With DFT (PBEsol), we obtain for monoclinic Fe$_{2}$CoNiB$_{4}$ in Pm (-1.5% equibiaxial strain in (100), other strain components zero) a net moment of 0.13 μB/atom.

With PET-OMat-S (machine-learned potential), we obtain for LiRuP in P-62m a bulk modulus of 135 GPa.

Calculations on Co2Ag in P-3m1 with EAM (force field) (remark: without LO-TO splitting) yield a top optical phonon of 263 cm-1.

With DFT (PBEsol), we obtain for B2 YZn in Pm-3m a density of 5.873 g/cm³, a mean distance to the nearest neighbour of 3.049 Å, a lattice constant a of 3.520 Å and a mean distance from the Y site to its 8 nearest neighbours of 3.049 Å. Experimentally, it has a = 3.577 Å (CsCl type, 298 K).